Pb3Zn3SeTe5 (Cm)
functional: N12
conduction-band effective mass: 0.26 mₑ

CaNiF6 (R-3)
functional: LDA
conduction-band effective mass: 4.11 mₑ

ZrPt2Se6 (C2/m), -1.2% biaxial strain in the (001) plane
functional: TM
remark: doubtful
conduction-band effective mass: 0.45 mₑ

InSnS3 (C2/m)
functional: rev-vdW-DF2
conduction-band effective mass: 0.26 mₑ

fcc Ar (Fm-3m)
functional: LDA
conduction-band effective mass: 0.60 mₑ
expt.: electron mass 0.5 m_e (solid, from Wannier series of Xe impurity, impurity exciton spectra)

Hg3PI3 (Pm), on the lattice of Hg3AsI3
functional: HSE06
conduction-band effective mass: 0.13 mₑ

MgZnSn2As4 (Aem2)
functional: mBJ
conduction-band effective mass: 0.08 mₑ

Rb3SbF6 (R3), -1% biaxial strain in the (0001) plane
functional: PBEsol
conduction-band effective mass: 1.90 mₑ

La2Te2HF (P-6m2)
functional: TASK
conduction-band effective mass: 0.42 mₑ

tetragonal SrSnO3
functional: r²SCAN
conduction-band effective mass: 0.30 mₑ

defect chalcopyrite HgGa2Se4 (I-4), +1% uniaxial strain along [001]
functional: r²SCAN
conduction-band effective mass: 0.14 mₑ

In3Al3P4As2 (P3m1), +2% biaxial strain in the (0001) plane
functional: r²SCAN
conduction-band effective mass: 0.12 mₑ

Ba2AgSbO6 (I4/m), -2.4% uniaxial strain along [001]
functional: revTPSS
conduction-band effective mass: 2.29 mₑ

C4H8N3O4P (P1), at 3 GPa
functional: rVV10
remark: doubtful
conduction-band effective mass: 2.22 mₑ

cubic K2TeBr6 (Fm-3m), -3% uniaxial strain along [001], other dimensions held
functional: PBEsol
conduction-band effective mass: 0.32 mₑ

cotunnite HfO2, +3% biaxial strain in the (001) plane, other dimensions held
functional: mTASK
conduction-band effective mass: 1.17 mₑ

Pb2YNbO6 (C2/m)
functional: mBJ
conduction-band effective mass: 1.00 mₑ

Ge2ZrTiO6 (Pm)
functional: PBEsol
remark: doubtful
conduction-band effective mass: 1.36 mₑ

delafossite AgInO2
functional: LDA
remark: doubtful: the gap is so narrow that the bands may be inverted
conduction-band effective mass: 0.28 mₑ

Sc2SnTe (I-42d)
functional: r²SCAN
remark: doubtful
conduction-band effective mass: 2.45 mₑ

3R-MoS2 (R3m), +1.5% shear strain between [1-100] and [0001]
functional: v2-sregTM
remark: doubtful
conduction-band effective mass: 0.64 mₑ
expt.: MoS2 (P63/mmc): electron mass 0.85 m_e (approximate, electron-doped surface layer, density of order 1e13 cm-2, ARPES)

SnC (P3m1)
functional: r2SCAN+D3(BJ)
conduction-band effective mass: 0.09 mₑ

K2SiAs2 (Ibam)
functional: PBEsol+D3
conduction-band effective mass: 0.77 mₑ

C14H4S12 (P-1), -2% biaxial strain in the (001) plane
functional: r²SCAN
conduction-band effective mass: 2.43 mₑ

PdTeBr (C2/m)
functional: MS2
conduction-band effective mass: 0.33 mₑ

ScPbIO6 (P312)
functional: PBEsol
conduction-band effective mass: 0.68 mₑ

RbLi2BrCl2 (Immm), +1.6% uniaxial strain along [010], other dimensions held
functional: TASK
conduction-band effective mass: 0.46 mₑ

WMoS3Se, 2D form, -1% uniaxial strain in its plane, at right angles to a shortest lattice vector
functional: GFN1-xTB (tight binding)
conduction-band effective mass: 0.53 mₑ

AcLaTl2Te3Se (C2/m), -1% biaxial strain in the (001) plane
functional: HSE06
conduction-band effective mass: 0.63 mₑ

CuC2N3 (Cmcm)
functional: r2SCAN+D3(BJ)
conduction-band effective mass: 0.37 mₑ

La2Zr2Se7 (Fd-3m)
functional: PBEsol
conduction-band effective mass: 0.27 mₑ

CsKInBi (R3m), at 0.5 GPa
functional: PBEsol
conduction-band effective mass: 0.43 mₑ